Cr8F48Hf7W (I4/mmm, no. 139) was studied in r2SCAN+U, where its heat of formation equals -3.4 eV per atom. Within DFT (LDA), CTeZr2 (P63/mmc, no. 194) is found to have a heat of formation of -1.0 eV per atom. Within DFT-HSE06, N3STm4 (R-3m, no. 166) is found to have a heat of formation of -2.0 eV per atom. AsMgPt5 (P4/mmm, no. 123) was studied in DFT-r2SCAN, where its heat of formation equals -0.5 eV per atom.